{"formula": "GeSi2C2Sn", "sg": "Pmm2", "case": "B substituting for C (next to 4 Si), 1 in 8", "xc": "DFT-r2SCAN", "density of states within about 0.4 eV of the Fermi level [states/eV per atom]": 0.140}
{"formula": "FrTlCl3", "sg": "R-3", "case": "Ba substituting for Fr, 1 in 6", "xc": "DFT (LDA)", "remark": "doubtful: the moment doesn't fit the electron count, so bands are partly filled on this k-mesh", "net spin moment of the cell [μB]": 0.555, "largest spin moment on one atom [μB]": 0.131}
{"formula": "Gd2S3-type Y2O3(001) surface", "sg": "Pnma, No. 62", "case": "19.2 Å slab", "expt.": "bulk Y2O3 (cubic, Ia-3): band gap = 5.6 eV", "xc": "HSEsol", "computed band gap [eV]": 3.7}
{"formula": "Hf3MnN", "sg": "Cmcm, No. 63", "xc": "DFT-PBEsol", "lowest optical phonon at the zone centre (negative if imaginary) [cm⁻¹]": 83.40}
{"formula": "La3Pd(110) surface", "sg": "Cmcm, No. 63", "case": "11.0 Å slab", "xc": "DFT-PBEsol", "surface energy [J/m2]": 1.1}
{"formula": "Mg5In(10-10) surface", "sg": "R32, No. 155", "case": "6.3 Å slab", "xc": "DFT-r2SCAN", "work function [eV]": 3.6}
{"formula": "SnCSi8", "sg": "Cm, No. 8", "xc": "r²SCAN+rVV10", "remark": "doubtful: it includes the strain energy of another functional's geometry", "formation energy [eV/atom]": 0.2}
{"formula": "CsNa2F3(010) surface", "sg": "Immm, No. 71", "case": "4.6 Å slab", "xc": "r²SCAN+SOC", "ionization potential [eV]": 6.7}